Calculated properties

| Compound | Case | Theory | Remark | Result |
|---|---|---|---|---|
| (101)-oriented α-cristobalite SiO2 with a single-silanol surface concentration of 4.9 × 10¹⁴ cm⁻² | In atom (bonded to 3 Cl, and to O of the surface) of intact adsorbed InCl3, coverage 0.61 per nm² | r2SCAN+rVV10 | - | smallest bonded In–Cl distance 2.31 Å; max. In-Cl bond distance 2.35 Å; In–O bond length to the surface 2.21 Å; vertical distance above the highest heavy atom of the adsorbate-free surface 2.0 Å |
| (111)-oriented CoSi2 with a bare surface ending in the atomic planes Si, Co, Si | In atom (bonded to 3 Cl, and to Co and Si of the surface) of intact adsorbed InCl3, coverage 0.91 per nm² | r2SCAN+rVV10 | at best metastable, as a reacted form is lower | smallest bonded In–Cl distance 2.31 Å; max. In-Cl bond distance 2.70 Å; In–Co bond length to the surface 2.51 Å; In–Si bond length to the surface 2.80 Å; vertical distance above the highest heavy atom of the adsorbate-free surface 2.0 Å |
| Ru(0001) with one hcp-bound O atom per four top-layer Ru atoms (2×2 periodicity) | In atom (bonded to 3 Cl, and to 3 Ru of the surface) of intact adsorbed InCl3, coverage 0.99 per nm² | r2SCAN+rVV10 | partly dissociated, with a bond stretched by over 18%; at best metastable, as a reacted form is lower | smallest bonded In–Cl distance 2.30 Å; max. In-Cl bond distance 2.80 Å; minimum In–Ru bond distance to the substrate 2.69 Å; d_max(In–Ru_surf) 2.91 Å; vertical distance above the highest heavy atom of the adsorbate-free surface 1.2 Å |